DFT results

Crystal & Space group & Theory & Polycrystalline transverse sound velocity [km s⁻¹] & Debye temperature (elastic) [K] \\
\hline
Al$_3$As$_3$GaSb & R3m, No. 160 & DFT (PBEsol) & 2.954 & 338.0 \\
BaY$_2$O$_4$ (barium yttrium oxide) & Fd$\bar{3}$m, No. 227 & HISS+SOC & 2.717 & 351.0 \\
Sr$_2$MgPbS$_4$ (strontium magnesium lead sulfide) & P2/m, No. 10 & DFT (PBEsol) & 2.673 & 305.9 \\
Be2Cd2SeTe3 & Amm2 & DFT (PBEsol) & 2.030 & 227.5 \\
O$_8$PbSiSn$_2$ & Cmm2, No. 35 & DFT (PBEsol) & 3.494 & 516.0 \\
Ba$_2$Bi$_2$O$_2$STe$_2$ & C2/m, No. 12 & HSE12s & 1.780 & 193.3 \\
intermetallic V$_2$Pd$_5$Rh & I4/mmm, No. 139 & DFT (PBEsol) & 3.073 & 424.5 \\
InGa2SbAs2 & Cm & r2SCAN meta-GGA & 2.563 & 283.9 \\